rVV10 gives ZrScAl6 (Fm-3m) (remark: doubtful: it includes the strain energy of another functional's geometry) a formation energy referenced to the Pm-3m phases of ScAl3 and ZrAl3 of -8.667 meV/atom.